DFT results

scheelite-type LiScF<sub>4</sub> was studied in TASK, where its calculated E<sub>g</sub>^dir − E<sub>g</sub> (TASK) equals 0.04 eV.
Within TASK, γ-Li<sub>3</sub>PS<sub>4</sub> is found to have a calculated E<sub>g</sub>^dir − E<sub>g</sub> (TASK) of 0.01 eV.
Within TASK, YBO<sub>3</sub> [R32, no. 155] is found to have a calculated E<sub>g</sub>^dir − E<sub>g</sub> (TASK) of 0.09 eV.
Within TASK, CaB<sub>2</sub>S<sub>4</sub> [I-4, no. 82] is found to have a calculated E<sub>g</sub>^dir − E<sub>g</sub> (TASK) of 0.17 eV.
Within TASK, orthorhombic AgInS<sub>2</sub> is found to have a calculated E<sub>g</sub>^dir − E<sub>g</sub> (TASK) of 0.00 eV.
Within TASK, NaAlS<sub>2</sub> [R-3m, no. 166] is found to have a calculated E<sub>g</sub>^dir − E<sub>g</sub> (TASK) of 0.59 eV.
Within TASK, CsLuZn<sub>3</sub>Te<sub>5</sub> [R3m, no. 160] is found to have a calculated E<sub>g</sub>^dir − E<sub>g</sub> (TASK) of 0.19 eV.
Within TASK, Ga<sub>2</sub>SnGe<sub>2</sub>Te<sub>3</sub> [R3m, no. 160] is found to have a calculated E<sub>g</sub>^dir − E<sub>g</sub> (TASK) of 0.00 eV.
Within TASK, elpasolite Rb2KScF6 [Fm-3m] is found to have a calculated E<sub>g</sub>^dir − E<sub>g</sub> (TASK) of 0.00 eV.
Within TASK, NpF4 [I422] is found to have a calculated E<sub>g</sub>^dir − E<sub>g</sub> (TASK) of 0.17 eV.
Within TASK, double perovskite Ba2YSbO6 [Fm-3m] is found to have a calculated E<sub>g</sub>^dir − E<sub>g</sub> (TASK) of 0.04 eV.
Within TASK, MgCN<sub>2</sub> [I-42d, no. 122] is found to have a calculated E<sub>g</sub>^dir − E<sub>g</sub> (TASK) of 0.00 eV.
RbGe<sub>3</sub>AsS<sub>5</sub> [Cc, no. 9] was studied in TASK, where its calculated E<sub>g</sub>^dir − E<sub>g</sub> (TASK) equals 0.09 eV.
triclinic Mg<sub>2</sub>B<sub>2</sub>O<sub>5</sub> was studied in TASK, where its calculated E<sub>g</sub>^dir − E<sub>g</sub> (TASK) equals 0.12 eV.
trigonal Li<sub>2</sub>ZrF<sub>6</sub> was studied in TASK, where its calculated E<sub>g</sub>^dir − E<sub>g</sub> (TASK) equals 0.07 eV.
AgBiTe2 [R-3m] was studied in TASK, where its calculated E<sub>g</sub>^dir − E<sub>g</sub> (TASK) equals 1.32 eV.
Within TASK, RaSrSnO4 [P4/nmm] is found to have a calculated E<sub>g</sub>^dir − E<sub>g</sub> (TASK) of 0.31 eV.
CaB2O4 [C2/c] was studied in TASK, where its calculated E<sub>g</sub>^dir − E<sub>g</sub> (TASK) equals 0.15 eV.
ferruccite (NaBF<sub>4</sub>) [Cmcm, no. 63] was studied in TASK, where its calculated E<sub>g</sub>^dir − E<sub>g</sub> (TASK) equals 0.25 eV.
Li3AlF6 [R3] was studied in TASK, where its calculated E<sub>g</sub>^dir − E<sub>g</sub> (TASK) equals 0.05 eV.
Within TASK, LiCuNbBr<sub>7</sub> [C2, no. 5] is found to have a calculated E<sub>g</sub>^dir − E<sub>g</sub> (TASK) of 0.00 eV.
Li2Ag4O3 [C2/m] was studied in TASK, where its calculated E<sub>g</sub>^dir − E<sub>g</sub> (TASK) equals 0.05 eV.
Ba<sub>3</sub>ThZr<sub>2</sub>O<sub>9</sub> [P321, no. 150] was studied in TASK, where its calculated E<sub>g</sub>^dir − E<sub>g</sub> (TASK) equals 0.19 eV.
Ba3CdOs2O9 [P-3m1] was studied in TASK, where its calculated E<sub>g</sub>^dir − E<sub>g</sub> (TASK) equals 0.07 eV.
NaRhS<sub>2</sub> [R-3m, no. 166] was studied in TASK, where its calculated E<sub>g</sub>^dir − E<sub>g</sub> (TASK) equals 0.11 eV.
Li<sub>2</sub>ScTa<sub>2</sub>N<sub>5</sub> [C2/m, no. 12] was studied in TASK, where its calculated E<sub>g</sub>^dir − E<sub>g</sub> (TASK) equals 0.18 eV.
Within TASK, Ag<sub>2</sub>S [Cmcm, no. 63] is found to have a calculated E<sub>g</sub>^dir − E<sub>g</sub> (TASK) of 0.31 eV.
BaCdO2 [Pnma] was studied in TASK, where its calculated E<sub>g</sub>^dir − E<sub>g</sub> (TASK) equals 0.08 eV.
Na<sub>2</sub>BF<sub>3</sub>(BF<sub>4</sub>)<sub>2</sub> [P1, no. 1] was studied in TASK, where its calculated E<sub>g</sub>^dir − E<sub>g</sub> (TASK) equals 0.03 eV.
AcHfF<sub>7</sub> [P2<sub>1</sub>/m, no. 11] was studied in TASK, where its calculated E<sub>g</sub>^dir − E<sub>g</sub> (TASK) equals 0.09 eV.
chalcopyrite AgFeSe<sub>2</sub> was studied in TASK, where its calculated E<sub>g</sub>^dir − E<sub>g</sub> (TASK) equals 0.31 eV.
Ca3UO6 [R-3] was studied in TASK, where its calculated E<sub>g</sub>^dir − E<sub>g</sub> (TASK) equals 0.00 eV.